DFT-HSE06 gives Pb substituting for Na (site 3 of 3) in Cl6 In1 Na3 (R3) (1 of 9 replaced) a lattice parameter along the a axis of 6.980 angstrom, a c lattice constant of 18.95 angstrom, a mean distance between the dopant and its 6 nearest neighbours of 2.923 angstrom and a relative variation of the volume per atom of 4.707 %.
DFT-r2SCAN gives Mn substituting for Pt in L10 CoPt (P4/mmm) (dopant: Mn, 12.5%) a lattice parameter along the a axis of 2.664 angstrom, a c lattice constant of 3.745 angstrom, a mean distance between the dopant and its 12 nearest neighbours of 2.643 angstrom and a relative variation of the volume per atom of -0.351 %.
DFT-PBEsol gives Co1 Ni4 Pt2 (P$\bar{1}$) a lattice parameter along the a axis of 2.615 angstrom, a unit-cell parameter b of 4.428 angstrom, a c lattice constant of 7.572 angstrom, a mass per unit volume of 13.60 g/cm3, a mean nearest-neighbour (NN) spacing of 2.485 angstrom and an average distance between Co and its 12 nearest neighbours of 2.606 angstrom.
DFT-r2SCAN predicts that O substituting for C in Ti3AlC2 (P63/mmc) (1 in 16) has a lattice parameter along the a axis of 3.067 angstrom, a c lattice constant of 18.57 angstrom, a mean distance between the dopant and its 6 nearest neighbours of 2.149 angstrom and a relative variation of the volume per atom of -0.519 %.
DFT-r2SCAN gives Cu3 Pt4 Sn1 (I4/mmm) a lattice parameter along the a axis of 4.030 angstrom and a c lattice constant of 14.20 angstrom.
DFT-PBEsol predicts that a slab cut parallel to the (101) plane of Bi1 F2 Sr2 (ca. 8 Å thick, in the ordered crystal's own setting) has a lattice parameter along the a axis of 4.027 angstrom, a unit-cell parameter b of 14.86 angstrom, a mean nearest-neighbour (NN) spacing of 2.563 angstrom and a z$_{max}$ − z$_{min}$ of the atomic positions of 6.198 angstrom.
DFT-r2SCAN gives rhombohedral potassium niobate a lattice parameter along the a axis of 5.680 angstrom and a c lattice constant of 6.986 angstrom.
DFT-r2SCAN predicts that K substituting for Na in Ag1 F2 Na1 (P6$_3$/mmc) (1 of 8 replaced) has a lattice parameter along the a axis of 3.273 angstrom, a c lattice constant of 11.70 angstrom, a mean distance between the dopant and its 6 nearest neighbours of 2.462 angstrom and a relative variation of the volume per atom of 3.346 %.
DFT-HSE06 gives hafnium germanate (I4$_1$/amd) a lattice parameter along the a axis of 6.645 angstrom, a c lattice constant of 6.233 angstrom, a mass per unit volume of 7.605 g/cm3, a mean nearest-neighbour (NN) spacing of 1.798 angstrom and an average distance between Ge and its 4 nearest neighbours of 1.737 angstrom.
DFT-HSE06 gives Al2 Ga3 N6 Sc1 (P$\bar{4}$m2) a lattice parameter along the a axis of 3.195 angstrom and a c lattice constant of 13.53 angstrom.
DFT-PBEsol predicts that a slab cut parallel to the (10$\bar{1}$0) plane of Co2 Cu1 Ni2 (ca. 8 Å thick, in the ordered crystal's own setting) has a lattice parameter along the a axis of 2.464 angstrom, a unit-cell parameter b of 10.03 angstrom, a mean nearest-neighbour (NN) spacing of 2.376 angstrom and a z$_{max}$ − z$_{min}$ of the atomic positions of 7.544 angstrom.
DFT-r2SCAN gives Ca1 Ge1 Rh1 Si2 (I4mm) a lattice parameter along the a axis of 4.181 angstrom, a c lattice constant of 10.19 angstrom, a mass per unit volume of 5.064 g/cm3, a mean nearest-neighbour (NN) spacing of 2.515 angstrom and a min. internuclear distance of 2.347 angstrom.
DFT-r2SCAN gives Ti3Ge2 (P4/mbm) a lattice parameter along the a axis of 6.770 angstrom and a c lattice constant of 3.497 angstrom.
DFT-PBEsol gives Hg substituting for Ga in Ga1 Mn2 Zn5 (Pbam) (1 of 4 replaced) a lattice parameter along the a axis of 5.343 angstrom, a unit-cell parameter b of 10.68 angstrom, a c lattice constant of 3.743 angstrom, a mean distance between the dopant and its 12 nearest neighbours of 2.723 angstrom and a relative variation of the volume per atom of 1.716 %.
DFT-r2SCAN predicts that O substituting for B in Al3 B6 Co20 (Fm$\bar{3}$m) (1 of 6 replaced) has a lattice parameter along the a axis of 10.45 angstrom, a mean distance between the dopant and its 8 nearest neighbours of 2.102 angstrom and a relative variation of the volume per atom of 1.377 %.
DFT-r2SCAN predicts that Si substituting for P (site 3 of 6) in Al2 In5 N1 P6 (P1) (1 of 12 replaced) has a lattice parameter along the a axis of 3.967 angstrom, a unit-cell parameter b of 8.980 angstrom, a c lattice constant of 9.873 angstrom, a mean distance between the dopant and its 4 nearest neighbours of 2.486 angstrom and a relative variation of the volume per atom of 0.947 %.
DFT-r2SCAN gives Al4 Ga3 P7 (Imm2) a lattice parameter along the a axis of 3.868 angstrom, a unit-cell parameter b of 27.06 angstrom and a c lattice constant of 5.465 angstrom.
DFT-PBEsol gives Tl substituting for Al (site 5 of 5) in Al7 Au1 La2 (C222) (1 of 21 replaced) a lattice parameter along the a axis of 6.128 angstrom, a unit-cell parameter b of 6.137 angstrom, a c lattice constant of 11.06 angstrom, a mean distance between the dopant and its 5 nearest neighbours of 2.766 angstrom and a relative variation of the volume per atom of 1.693 %.
DFT-r2SCAN gives Zn substituting for Ga in Ga2 Ru1 (Fddd) (1 of 32 replaced) a lattice parameter along the a axis of 4.714 angstrom, a unit-cell parameter b of 8.175 angstrom, a c lattice constant of 8.710 angstrom, a mean distance between the dopant and its 10 nearest neighbours of 2.656 angstrom and a relative variation of the volume per atom of -0.092 %.
DFT-r2SCAN predicts that P substituting for Te in Pb1 Te2 (I4/mcm) (1 of 16 replaced) has a lattice parameter along the a axis of 6.964 angstrom, a c lattice constant of 8.257 angstrom, a mean dopant–nearest-neighbour distance of 2.515 angstrom and a relative variation of the volume per atom of -1.304 %.
DFT-PBEsol predicts that a slab cut parallel to the (110) plane of Al1 Co2 Ni1 Pt2 (slab thickness of about 8 Å) has a lattice parameter along the a axis of 3.806 angstrom, a unit-cell parameter b of 10.25 angstrom, a mean nearest-neighbour (NN) spacing of 2.450 angstrom and a z$_{max}$ − z$_{min}$ of the atomic positions of 6.134 angstrom.
DFT-PBEsol predicts that Li substituting for Cu in Cu2 Hg1 S4 Sn1 (I$\bar{4}$2m) (1 of 8 replaced) has a lattice parameter along the a axis of 5.557 angstrom, a c lattice constant of 10.87 angstrom, a mean distance between the dopant and its 4 nearest neighbours of 2.381 angstrom and a relative variation of the volume per atom of 0.762 %.
DFT-r2SCAN gives C1 S1 Sc2 (R$\bar{3}$m) a lattice parameter along the a axis of 3.458 angstrom, a c lattice constant of 17.77 angstrom, a mass per unit volume of 3.627 g/cm3, a mean nearest-neighbour (NN) spacing of 2.419 angstrom and an average distance between Sc and its 6 nearest neighbours of 2.494 angstrom.
DFT-r2SCAN gives Se substituting for S (site 2 of 3) in Pb3SnS4 (Pmn21) (1 in 16) a lattice parameter along the a axis of 11.92 angstrom, a unit-cell parameter b of 6.032 angstrom, a c lattice constant of 5.978 angstrom, a mean distance between the dopant and its 6 nearest neighbours of 3.042 angstrom and a relative variation of the volume per atom of 0.561 %.